Formula & Space group & Case & Functional & Remark & ΔE_f [eV] \\
\hline
PbGeCSi & R3m, No. 160 & neutral vacancy on the Si sublattice, 28-atom cell, from the pure elements & DFT-LDA & doubtful: it includes the strain energy of another functional's geometry & 1.36 \\
tetragonal ZrOS & - & neutral vacancy on the S sublattice, 48-atom cell, from the pure elements & GGA-PBE & - & 2.76 \\